When a Zn atom (neighbours O at 1.92, 1.94 and 1.95 Å; H at 1.71 Å; nearest metal Zn at 2.92 Å; 1.71 Å from the defect) at interstitial H (charge -1; as H on metal; nearest metals Zn at 1.7 Å, Zn at 1.7 Å, Zn at 1.7 Å, Zn at 3.3 Å and Zn at 3.4 Å) in non-crystalline In-Zn oxide of metal composition In:Zn = 1:5 is calculated with LAK ΔSCF on r2SCAN geometries (remark: not checked against measurements; a learned potential made the glass; usually not the lowest form at this charge; without the cell's charged background, about 0.2 eV higher per unit of positive charge), the ΔE<sub>B</sub>(Zn 2p) with respect to the pristine-film Zn average is -0.33 eV.
We ran HSE06 ΔSCF on r2SCAN geometries on a Zn atom (neighbours O at 1.94 and 2.01 Å; H at 1.61 Å; nearest metal Ga at 2.76 Å; 1.61 Å from the defect) at an O vacancy with one H 2.2 Å away (charge -1; as H on metal; the missing O was bonded to 1 Ga and 2 Zn; the metals nearest to the vacant site are Zn at 1.6 Å, Ga at 1.7 Å, Zn at 1.7 Å, Zn at 2.7 Å and Zn at 3.3 Å) in amorphous InGaZnO<sub>4</sub> (a-InGaZnO<sub>4</sub>) (remark: not checked against measurements; a learned potential made the glass; it may ionize in a larger cell; metals trap two of the electrons, and in HSE06 such forms are almost never as stable as charge +1; without the cell's charged background, about 0.2 eV higher per unit of positive charge) and found that its ΔE<sub>B</sub>(Zn 2p) with respect to the pristine-film Zn average is -0.08 eV.